First-principles data

Calculations on the reaction Ru(acac)3(g) + 3/2 H2(g) → Ru(s) + 6 C2H4(g) + 3 CO2(g) (acac: acetylacetonate) with r2SCAN+rVV10//rev-vdW-DF2 (remark: this method missed its lab check, putting depositions too far uphill) yield an electronic contribution to the reaction energy of 3.75 eV, a thermodynamic driving force as ΔG of reaction at 200 °C, each gas at 1 bar of -1.52 eV, a thermodynamic driving force as ΔG of reaction at 300 °C, each gas at 1 bar of -2.56 eV and a thermodynamic driving force as ΔG of reaction at 400 °C, each gas at 1 bar of -3.57 eV.

Calculations on the reaction RhH(PF3)4(g) + 1/8 (CH3)3CNH2(g) → Rh(s) + 4 PF3(g) + 1/2 CH4(g) + 1/8 NH3(g) with r2SCAN+rVV10//rev-vdW-DF2 (remark: this method missed its lab check, putting depositions too far uphill) yield an electronic contribution to the reaction energy of 2.41 eV, a thermodynamic driving force as ΔG of reaction at 200 °C, each gas at 1 bar of -0.38 eV, a thermodynamic driving force as ΔG of reaction at 300 °C, each gas at 1 bar of -0.92 eV and a thermodynamic driving force as ΔG of reaction at 400 °C, each gas at 1 bar of -1.44 eV.

With r2SCAN+rVV10//rev-vdW-DF2, we obtain for the reaction Ir(EtCp)(cod)(g) + AlCl3(g) + 6 H2(g) → IrAl(s) + 15/2 C2H4(g) + 3 HCl(g) (cod: 1,5-cyclooctadiene) (remark: this method missed its lab check, putting depositions too far uphill) an electronic contribution to the reaction energy of 3.43 eV, a thermodynamic driving force as ΔG of reaction at 200 °C, each gas at 1 bar of 0.80 eV, a thermodynamic driving force as ΔG of reaction at 300 °C, each gas at 1 bar of 0.18 eV and a thermodynamic driving force as ΔG of reaction at 400 °C, each gas at 1 bar of -0.42 eV.

With r2SCAN+rVV10//rev-vdW-DF2, we obtain for the reaction 3 MoO2I2(g) + SiH(CH3)3(g) → Mo(s) + 2 MoOI3(g) + SiO(g) + 3 CO(g) + 5 H2(g) (remark: this method missed its lab check, putting depositions too far uphill) an electronic contribution to the reaction energy of 9.81 eV, a thermodynamic driving force as ΔG of reaction at 200 °C, each gas at 1 bar of 4.30 eV, a thermodynamic driving force as ΔG of reaction at 300 °C, each gas at 1 bar of 3.36 eV and a thermodynamic driving force as ΔG of reaction at 400 °C, each gas at 1 bar of 2.41 eV.